{"compound": "amorphous oxide of Ga and Zn in the atomic ratio 1:2", "system": "Ga atom (bonded to 5 O; 3.63 Å from the defect) at an O vacancy holding one H (charge +1; as H on metal; the missing O was bonded to 1 Ga and 2 Zn; nearest metals Ga at 1.7 Å, Zn at 1.9 Å, Zn at 3.3 Å, Zn at 3.3 Å and Ga at 3.3 Å)", "method": "r²SCAN", "remark": "not checked against measurements; a learned potential made the glass; without the cell's charged background, about 0.2 eV higher per unit of positive charge; with the core hole its sign may differ", "initial-state Ga 1s binding-energy shift (relative to its element's mean in the defect-free film) [eV]": 0.06, "initial-state Ga 1s binding-energy shift (relative to the same atom without the defect) [eV]": 0.09}
{"compound": "amorphous oxide of In and Zn in the atomic ratio 5:1", "system": "O atom (bonded to 3 In and 1 Zn at 2.04 to 2.22 Å), pristine, quenched model 5", "method": "r²SCAN", "remark": "such values missed their lab check; a learned potential made the glass; the sign means little, as η is near 1", "quadrupole coupling C_Q of ¹⁷O [MHz]": 2.31, "field-gradient asymmetry η": 0.97}
{"compound": "gaseous In(OH)(Me-amd)2", "system": "name: bis(N,N'-dimethylacetamidinato)(hydroxo)indium", "method": "ωB97X-D3(BJ)", "zero-point energy [eV]": 7.522}
{"compound": "TiN", "space_group": "Fm-3m", "system": "ordered alloy with Ir on 1 of 8 Ti sites, neutral Ti7IrN8 cell of symmetry Fm-3m, in tension along [100], other stresses relaxed", "method": "r²SCAN", "shortest Ir-N distance (among the unstrained crystal's neighbours, at the highest stress) [Å]": 2.08, "longest Ir-N distance (among the unstrained crystal's neighbours, at the highest stress) [Å]": 3.00, "shortest Ti-N distance (among the unstrained crystal's neighbours, at the highest stress) [Å]": 2.02, "longest Ti-N distance (among the unstrained crystal's neighbours, at the highest stress) [Å]": 2.60}